monoclinic ZrO2 [P2_1/c, no. 14], Sr_Zr-F_i; DFT-HSE06 (remark: Sr_Zr–F_i(0) can rearrange into a lower defect; the host may rearrange around Sr_Zr–F_i(0); Sr_Zr–F_i(-1) can rearrange into a lower defect; the host may rearrange around Sr_Zr–F_i(-1); Sr_Zr–F_i can rearrange into a lower defect); transition level above valence band (0/-1): 0.69 eV; transition level below conduction band (0/-1): 4.52 eV
V2O3(SeO4)2 [C2/c], Ti on V's site; DFT-HSE06; transition level above valence band (+3/+2): 0.02 eV; transition level below conduction band (+3/+2): 3.71 eV; transition level above valence band (+2/+1): 1.86 eV; transition level below conduction band (+2/+1): 1.88 eV; transition level above valence band (+1/-1): 2.03 eV; transition level below conduction band (+1/-1): 1.70 eV
BaMoO3(SeO3) [P2_1/c, no. 14], O_i defect; DFT-HSE06; transition level above valence band (+2/+1): 0.69 eV; transition level below conduction band (+2/+1): 3.73 eV; transition level above valence band (+1/0): 1.30 eV; transition level below conduction band (+1/0): 3.12 eV; transition level above valence band (0/-2): 2.52 eV; transition level below conduction band (0/-2): 1.90 eV
Ruddlesden–Popper Nd2Ti2O5S2, Fe_Ti defect; r2SCAN with HSE06 band edges (remark: further charges may be stable; 4f levels left out); transition level above valence band (-1/-2): 1.50 eV; transition level below conduction band (-1/-2): 0.52 eV
ordered BeTe0.75Se0.25 [P-4m2, no. 115], Li_Be defect, 2g site at (0, 0.5, 0.61); DD-RSH-CAM; transition level above valence band (0/-1): 0.10 eV; transition level below conduction band (0/-1): 2.81 eV
CuAu-ordered InAlAs2 [P-4m2], Al vacancy; r2SCAN+rVV10 with HSE06 band edges (remark: further charges may be stable); transition level above valence band (-2/-3): 1.03 eV; transition level below conduction band (-2/-3): 0.49 eV
spinel ZnAl2S4, v_Al defect; DFT-HSE06 (remark: further charges may be stable); transition level above valence band (-1/-3): 1.78 eV; transition level below conduction band (-1/-3): 1.65 eV
Mg2HgSe3 [Cc, no. 9], Tm_Hg defect; r2SCAN+rVV10 with HSE06 band edges (remark: 4f levels left out); transition level above valence band (+1/0): 2.17 eV; transition level below conduction band (+1/0): 0.03 eV
hexagonal La2O3 [P-3m1], Ge on La's site next to a vacancy of La; DFT-HSE06 (remark: the host may rearrange around Ge_La–v_La(-4); Ge_La–v_La(-4) may not be converged; Ge_La–v_La can rearrange into a lower defect); transition level above valence band (-2/-4): 3.74 eV; transition level below conduction band (-2/-4): 1.56 eV
Bi3In5S12 [C2/m, no. 12], Pb_Bi defect, 4i site at (0.45, 0, 0.29); DFT-HSE06; transition level above valence band (+1/-1): 0.21 eV; transition level below conduction band (+1/-1): 1.87 eV
Ca4AsPO [I4mm, no. 107], v_O defect; DFT-HSE06 (remark: further charges may be stable); transition level above valence band (+2/+1): 0.13 eV; transition level below conduction band (+2/+1): 1.90 eV; transition level above valence band (+1/0): 1.36 eV; transition level below conduction band (+1/0): 0.67 eV
MgSe2O5 [Pbcn, no. 60], N_O defect, Wyckoff position 4c at (0, 0.43, 0.25); DFT-HSE06; transition level above valence band (0/-1): 1.40 eV; transition level below conduction band (0/-1): 3.00 eV